Task: estimate the MACE-MPA-0 (machine-learned potential) result for Cu2CrGeSe4 (Pmn21).
Answer: bulk modulus 56 GPa

Task: estimate the rev-vdW-DF2 result for TeAsI (P21/m).
Answer: bulk modulus 21 GPa

Q: What does GGA-PBEsol give for AuPb (P63/mmc)?
A: The bulk modulus is 74 GPa.

Q: What does HSE give for SbCr2AlO6 (R3)?
A: The bulk modulus is 203 GPa.

Q: What does SevenNet-l3i5 (machine-learned potential) give for TiCo3Al5 (Imm2) (remark: doubtful: it relaxed to a cell whose proportions differ from the given one's by over 8%)?
A: The bulk modulus is 96 GPa.

Task: estimate the GGA-PBEsol result for NiHgF6 (R-3).
Answer: bulk modulus 34 GPa

Task: estimate the PET-OMat-S+D3(BJ) (machine-learned potential) result for Cu2ZnZrS4 (Pmn21).
Answer: bulk modulus 81 GPa

Q: What does DFT-LDA give for Sr2ZrO2S2 (I4/mmm)?
A: The bulk modulus is 98 GPa.

Q: What does PET-OMAD-S (machine-learned potential) give for Ag4SO5 (I4/m)?
A: The bulk modulus is 128 GPa.

Task: estimate the PET-MAD-S 1.6 (machine-learned potential) result for SrPdAs (P-6m2).
Answer: bulk modulus 68 GPa

Task: estimate the PET-OMAD-S (machine-learned potential) result for LuAg4 (I4/m).
Answer: bulk modulus 88 GPa

Task: estimate the GGA-PBEsol result for Au2AlInO4 (R-3m) (keeping the Au2AlGaO4 lattice).
Answer: bulk modulus 243 GPa